DFT results

With PBEsol Born charges, we obtain for the cell's unreacted O-H bonds (3, held in place) around the step O-H* + SiMe3Cl → O-SiMe2Cl* + CH4 on hydroxylated α-cristobalite SiO$_{2}$(101) (single silanols, 4.9 OH/nm²) (1.6 nm² cell) (remark: not checked against measurements; the product may have lower forms; rough, from few k-points) a summed infrared intensity of their stretches (after the step, field normal to the surface) of 27 km/mol.

Calculations on atomic C adsorbed on Si-terminated C54-TiSi2(111) precovered with 13.2 Si per nm² (1.36 nm² cell) with RPBE//rev-vdW-DF2 (remark: the same calculation in rev-vdW-DF2 missed its lab check on clean surfaces; the search may have missed a lower arrangement of the layer) yield a formation energy (against CH4(g) and H2(g)) of 1.88 eV.

With PBEsol, we obtain for wurtzite-type Al$_{0.67}$Sc$_{0.33}$N doped with beryllium on 2.08% of the cation sites and oxygen on 2.08% of the anion sites (stress-free, one quasi-random Al31Sc16BeN47O cell) (remark: the same calculation in r2SCAN+rVV10 missed its lab check) an electromechanical coupling kt² of 25.2 %.

With HSE06, we obtain for a H$_{2}$ molecule at an interstitial site in amorphous InGaZnO with an In:Ga:Zn ratio of 2:1:3 (mean over sites beside voids, Fermi level at the conduction band minimum, against H2 gas) (remark: a learned potential made the glass; not checked against measurements) a formation energy (charge 0, where H2 stays whole) of 0.33 eV.

Calculations on a Ni atom occupying a Cu lattice site in CuAl (C2/m) (the 4i Cu site whose nearest neighbor is Al at 2.38 Å, cell with β = 125°) with LAK + defect scattering theory (remark: not checked against measurements) yield a residual resistivity in the dilute limit (averaged over directions) of 0.975 μΩ cm per at.%.

With r²SCAN, we obtain for oxygen vacancy near the SiO$_{2}$/GaN(1$\bar{1}$00) interface (4.3 Å into the amorphous SiO2 from interface 2, at a site bonded to 2 Si) (remark: one site in one model; not converged with the cell's size; the same calculation in HSE06 missed its lab check) an effective correlation energy U (charge +1) of -0.72 eV.

Calculations on the reaction O-H* + O-Zr(NEtMe)3* → (O)2Zr(NEtMe)2* + HNEtMe (later ligand exchange; following O-H* + Zr(NEtMe)4 → O-Zr(NEtMe)3* + HNEtMe; the grafted Zr is bonded to two O of the surface) on hydroxylated monoclinic ZrO2(-111), with 4.5 bridging OH per nm² (1.33 nm² cell) with RPBE//r2SCAN+rVV10 (remark: not checked against measurements; other bonds change too) yield a reaction energy (to the separated products) of -0.21 eV and a desorption energy of the gaseous product of -0.17 eV.

Calculations on a near-interface Ga vacancy with added H in an amorphous Al$_{2}$O$_{3}$/amorphous InGaZnO$_{4}$ stack (2.2 Å into the amorphous InGaZnO4 from interface 1) with HISS (remark: one site in one model; an unsure charge correction; the passivant doesn't stay bonded at the defect; includes a wider rearrangement of the stack; its depth differs with its charge; not checked against measurements) yield a binding energy (positive if bound) relative to a free H atom (charge -1 before and after) of 3.93 eV, a binding energy (positive if bound) relative to a free H atom (charge -2 before and after) of 4.90 eV and a binding energy (positive if bound) relative to a free H atom (Fermi level at the CBM of amorphous InGaZnO4) of 3.28 eV.

Calculations on the gas-phase dissociative electron attachment e⁻ + GaH2(NMe2) → GaH2⁻ + NMe2 with ωB97M-V//ωB97X-D3(BJ) (remark: not checked against measurements) yield a thermochemical threshold energy at 0 K of 2.22 eV.

Calculations on SO$_{2}$⁺ formation from gas-phase HSO$_{2}$ (e⁻ + HSO$_{2}$ → SO$_{2}$⁺ + H + 2e⁻) with r2SCAN-D4//ωB97X-D3(BJ) (remark: not checked against measurements) yield a thermochemical threshold energy at 0 K of 13.03 eV.

With PBEsol ΔSCF on r2SCAN+rVV10 geometries, we obtain for an O atom (bonded to H and Si) of gaseous silanol (SiH3(OH)) (isolated molecule) a core-level O 1s binding energy (from the vacuum level, calibrated to one measured line) of 539.03 eV and a core-level O 1s binding-energy shift (relative to O bonded to 2 H in gaseous H2O) of -0.87 eV.

Calculations on 1T-PtSe$_{2}$ monolayer, free-standing, with adjacent upper-face and lower-face Se vacancies at minimum separation and one Ir atom with rev-vdW-DF2 on r2SCAN+rVV10 geometries (remark: not checked against measurements; leaving the opening costs more) yield a barrier to pass through the sheet from where it lands of 1.03 eV.